Calculated properties

crystal & symmetry & theory & remark & HSE06 VBO for holes coming from cubic SiC [eV] \\
\hline
Zn$_{3}$Mo$_{2}$O$_{9}$ (101) & P2$_{1}$/m, no. 11 & band alignment (HSE06, as a correction to r2SCAN) & about 1.2 eV more on a face of like energy & 1.49 \\